Calculated properties

| Formula | Symmetry | System | Method | Remark | Result |
|---|---|---|---|---|---|
| gas-phase reaction ZnHBr → ZnBr + H | - | - | a collision-limit estimate on r2SCAN-D4//PBE0-D3(BJ) | not checked against measurements | upper limit of log10 k∞ (k∞ in s⁻¹) at 200 °C -19.1; upper limit of log10 k∞ (k∞ in s⁻¹) at 300 °C -12.8; upper limit of log10 k∞ (k∞ in s⁻¹) at 400 °C -8.5 |
| Ge (Fd-3m) with Tl on 1.56% of the Ge sites (6.8×10²⁰ cm⁻³) | - | periodic array of neutral dopants, at the undoped r2SCAN lattice, no spin-orbit coupling, conduction band edge taken at L | LAK on r2SCAN geometries | not checked against measurements | calculated host Eg without dopants 0.754 eV |
| alpha-quartz SiO2 | - | carbon incorporated on the silicon sublattice adjacent to an oxygen interstitial, charge +1, C1 symmetry, local vibrational mode: the 2nd highest of 2 | PBEsol at r2SCAN's lattice | its lab check passed, but had no case like this | vibrational frequency in the harmonic approximation 1469 1/cm |
| cubic Y2O3 | Ia-3 | vacancy of O next to a vacancy of O, charge -1, spin 1/2, about C2 symmetry, nucleus: Y with 6 O at 2.24 to 2.38 Å, 3.95 Å from the atom with the most spin, mean of 2 alike | PBEsol on HSE06 geometries | - | Voronoi spin population of the atom 0.052 electrons |
| anti-NiAs-type NbN | - | r2SCAN structure | LAK | - | specific Sharvin conductance, (0001) plane 0.302 ×10¹⁵ S/m²; specific Sharvin conductance, (10-10) plane 0.242 ×10¹⁵ S/m²; specific Sharvin conductance, (11-20) plane 0.248 ×10¹⁵ S/m²; specific Sharvin conductance, (10-11) plane 0.262 ×10¹⁵ S/m² |
| gaseous WF3(NH2) | - | name: amidotrifluorotungsten | binary-encounter-Bethe (BEB) theory on Hartree-Fock orbitals with an ωB97M-V threshold | not checked against measurements; Hartree-Fock's electronic state may differ from DFT's | k_ion (Maxwellian electrons, kBT = 2 eV) 2.1e-16 m³/s; k_ion (Maxwellian electrons, kBT = 3 eV) 1.5e-15 m³/s; k_ion (Maxwellian electrons, kBT = 5 eV) 9.1e-15 m³/s; k_ion (Maxwellian electrons, kBT = 10 eV) 5e-14 m³/s |
| vacuum-separated HfO2 (110) slab containing 8 cation planes and constructed from the non-centrosymmetric orthorhombic structure (space group Pca2_1) | - | polar axis c, at +3% biaxial strain, bare | r2SCAN+rVV10 | the same calculation in HSE06 missed its lab check; the k-mesh can miss a band edge | depth of the bulk valence band maximum below the average of the two surface vacuum levels 6.23 eV |
| (111) face of aluminum with one antimony atom incorporated substitutionally in its first atomic layer | - | - | rev-vdW-DF2 | this method missed its lab check on pure metals | E_form(Sb_Al) with respect to SbH3(g) − 3/2 H2(g) and solid Al -1.44 eV; segregation energy relative to the equivalent site 4.7 Å below the surface (negative if this site is favored) -0.97 eV |